At the RPBE//rev-vdW-DF2 level, the reaction HCl* → Cl* + H* on Rh(111) precovered with 6.0 N per nm² (1.01 nm² cell) (remark: not checked against measurements; the layer rearranges into a lower form than its reference; the layer has a lower arrangement that the search missed) shows an energy of reaction with all species adsorbed separately of -0.48 eV.
According to r2SCAN+rVV10, the etch step (*Si)2SiBr2 + HBr(g) → (*Si)SiBr3 + *SiH (HBr breaking the Si-Si back bond; once the site has reacted with 1 HBr) on Si(111), with one Br on each top Si atom (1.15 nm² cell) (remark: not checked against measurements; includes the strain of a crowded layer; other bonds change too) has a ΔE from the separated reactants to the product of -1.65 eV.
At the r2SCAN+rVV10//rev-vdW-DF2 level, the reaction cyclo[CCHCHCHCHCH]* → cyclo[CCCHCHCHCH]* + H* on Al-terminated RuAl(100) (remark: not checked against measurements) shows an energy of reaction with all species adsorbed separately of 0.57 eV.
At the rev-vdW-DF2 level, the reaction Ti(NH)I2* + H* → Ti(NH)I* + HI* on N/Ti-terminated TiN(100) (remark: this method puts whole depositions too far uphill) shows an energy of reaction with all species adsorbed separately of 2.07 eV.
According to rev-vdW-DF2, SiCl* + H* → HCl* + Si* on the silicon-terminated (112) surface of tetragonal WSi₂ (remark: not checked against measurements) has an energy of reaction with all species adsorbed separately of 1.27 eV.
At the optB88-vdW//r2SCAN+rVV10 level, the reaction iPrOH → C3H7O* + H* (by C-H scission; iPrOH = isopropanol) on bare W(110) (1.13 nm² cell) (remark: not checked against measurements) shows a reaction energy to the adsorbed products, relative to the separated reactants of -1.47 eV.
According to r2SCAN+rVV10//rev-vdW-DF2, the reaction Mo(NH)I3* → Mo(NH)I2* + I* on Mo/N-terminated β-Mo2N(001) (remark: this method puts whole depositions too far uphill; the program warned about an electronic state) has an energy of reaction with all species adsorbed separately of -0.71 eV.
According to optB88-vdW//r2SCAN+rVV10, the reaction N-H* + MoCl5 → N-MoCl4* + HCl at a full inhibitor layer of 2,2,6,6-tetramethyl-3,5-heptanedione (enol) (bound by Hthd + NH2* → C11H19O2* + NH3; 1.7 per nm²) on a-Si₃N₄ with an areal density of 4.3 per nm² for NH₂ and 4.3 per nm² for NH (1.16 nm² cell) (remark: not checked against measurements; its edge-sharing tetrahedra may be unusually reactive; one patch of a glass that a learned potential made; the by-product is still bonded; the slab has a lower form) has a reaction energy from separated reactants to an intermediate with the byproduct still bound of 0.84 eV.
At the RPBE//rev-vdW-DF2 level, the reaction AlH(N(CH3)2)2* → AlH(N(CH3)2)* + N(CH3)2* on Al-terminated θ-CuAl2(001) (remark: this method puts whole depositions too far uphill) shows an energy of reaction with all species adsorbed separately of 0.14 eV.
According to r2SCAN+rVV10//rev-vdW-DF2, the reaction AlH2Cl* → AlHCl* + H* on Cu(111) (remark: this method puts whole depositions too far uphill) has an energy of reaction with all species adsorbed separately of -0.12 eV.
At the optB88-vdW//rev-vdW-DF2 level, the bond-breaking step that turns adsorbed AlCl₂ into adsorbed AlCl plus chlorine adatom on Al/Ni-terminated NiAl(110) (remark: this method puts whole depositions too far uphill) shows an energy of reaction with all species adsorbed separately of 0.46 eV.
According to r2SCAN+rVV10//rev-vdW-DF2, breakdown of CHCCHCCH already adsorbed on molybdenum (110) into CHCCH* and CHC* (remark: not checked against measurements) has an energy of reaction with all species adsorbed separately of -0.46 eV.
At the rev-vdW-DF2 level, the carbon-depositing step CCHCHCCCHC* → CHCHCCCHC* + C* on the (211) face of iridium (remark: not checked against measurements) shows an energy of reaction with all species adsorbed separately of -0.37 eV.
According to RPBE//rev-vdW-DF2, the reaction CO2* → CO* + O* on Ru(0001) precovered with 5.9 CO per nm² (1.02 nm² cell) (remark: not checked against measurements) has an energy of reaction with all species adsorbed separately of -1.39 eV.
According to optB88-vdW//rev-vdW-DF2, the decomposition of adsorbed SiH₃N(C(CH₃)(NCH₃))(CH₃) to adsorbed Me-amd and SiH₃ on Ni-terminated δ-phase Ni₂Si(100) (lattice parameters b < a < c) (Me-amd: N,N'-dimethylacetamidinate) (remark: not checked against measurements) has an energy of reaction with all species adsorbed separately of -0.28 eV.
According to r2SCAN+rVV10, the reaction Si-H + HF → Si-F + H2 of one molecule with one Si-H bond in non-crystalline SiCN hydrogenated to 21 at.% H (cell formula Si₄₆N₃₂C₂₆H₂₈) (at one 1.48 Å bond picked for a low product, with the attacked Si bonded to 1 H and 3 N, and the leaving H to 1 Si) (remark: this method missed its lab check on reaction energies; the glass is a bond-switching model; this glass's gap and easiest reactions may be those of defects) has a ΔEr (free gas + empty glass → reacted glass + free gaseous byproduct, < 0 if favorable) of -1.59 eV.